Computed values

Within hybrid DFT (HSE06), Ru2PtPd (P4/mmm) is found to have a calculated energy band gap of 0.0 eV.